Simulation summary

Calculations on rhombohedral Rb2CdZnCl6 (space group R-3, no. 148) with r²SCAN+rVV10 yield an energy above hull of 24 meV/atom, a cohesive energy of 3.06 eV/atom and a density of 3.66 g/cm³.
Calculations on monoclinic SrYBr5 (space group P21/m, no. 11) with r²SCAN+rVV10 shifted to the HSE06 gap yield an onset of direct absorption at 1 per μm of 4.22 eV, a calculated onset above band gap of 0.07 eV, an onset of direct absorption at 10 per μm of 5.07 eV, a direct absorption at 589 nm of 0.00 per μm and an efficiency of an ideal solar cell 0.5 μm thick by direct absorption of 0.0 %.
With r2SCAN meta-GGA, we obtain for MnGa2 (space group P4/mmm) an interband ε2 (0.5 eV) of 37, an interband ε2 (0.75 eV) of 14, an interband ε2 (1 eV) of 8.5, an interband ε2 (1.25 eV) of 11, an interband ε2 (1.5 eV) of 8.6 and an interband ε2 (2 eV) of 12.
With r2SCAN meta-GGA, we obtain for orthorhombic Rh5PdGa6 (space group Immm, no. 71) a colour CIELAB (L*) of 72, a colour CIELAB (a*) of -1, a colour CIELAB (b*) of -1 and a colour CIELAB (C*) of 1.
Calculations on SrFe(AsO4)2 (space group C2/m) with HSE06 hybrid DFT yield a calculated least direct gap of 1.68 eV.
Calculations on rhombohedral La2Ru3Si (space group R-3m, no. 166) with r2SCAN meta-GGA yield a shear modulus of 37.2 GPa, a Young's modulus of 103 GPa, a Poisson ratio of 0.38, a density of 9.14 g/cm³, a hydrostatic bulk modulus of 139 GPa and a universal anisotropy index of 0.53.
With r²SCAN+rVV10, we obtain for monoclinic Sn2S3 (space group P21/m, no. 11) an elastic constant (C11) of 27.4 GPa, an elastic constant (C12) of 29.2 GPa, an elastic constant (C13) of 29.0 GPa, an elastic constant (C22) of 122 GPa, an elastic constant (C23) of 32.5 GPa and an elastic constant (C33) of 52.7 GPa.
Calculations on monoclinic KVBr2F4 (space group C2/m, no. 12) with HSE06 hybrid DFT yield a calculated least direct gap of 1.72 eV and a calculated band gap with spin-orbit coupling of 1.69 eV.
With r²SCAN+rVV10, we obtain for rhombohedral SrPuBr6 (space group R-3, no. 148) a magnetisation of 0.17 T.
Calculations on triclinic C10H13BiCl2O2 (space group P-1, no. 2) with r²SCAN+SOC yield a valence spin splitting of 0.00 meV, a valence spin splitting coefficient α of 0.00 eV Å, a conduction spin splitting of 0.00 meV and a conduction spin splitting coefficient α of 0.00 eV Å.
Calculations on tetragonal BaSr2Al (space group P4mm, no. 99) with r2SCAN meta-GGA yield a net magnetic moment of 0.0 μB per atom.
Calculations on orthorhombic NbRh3Zn2 (space group Cmmm, no. 65) with r2SCAN meta-GGA yield a mean Bader basin volume (Nb) of 12.1 Å³, a mean Bader basin volume (Rh) of 17.0 Å³ and a mean Bader basin volume (Zn) of 11.2 Å³.